## amorphous HfO2 with 2 Cl substituted for each O at 0.8 per nm², from the bare surface, recoil ejection of HfCl from the surface, HfCl with its shared ligands kicked outward normal to the surface, its Hf bonded to 5 surface O atoms and its Cl atoms making 1 bonds to surface Hf, Hf 1.50 Å under the uppermost atom, 1.19 nm², 0 K
RPBE on r2SCAN geometries results
remark: not checked against measurements; a learned potential made the glass
frozen-fragment dissociation energy for loss of neutral HfCl: 18.21 eV

## OH-bearing amorphous Al2O3 in reconstructed form, with HF added at 5.4 per nm², recoil ejection of AlF2 from the surface, outward normal recoil of the whole AlF2 group, 2 Al-O and 1 Al-F bonds to the surface, Al 1.29 Å below the highest atom, 1.11 nm² cell at 0 K
r2SCAN+rVV10 on r2SCAN geometries results
remark: not checked against measurements; a learned potential made the glass
frozen-fragment dissociation energy for loss of neutral AlF2: 9.81 eV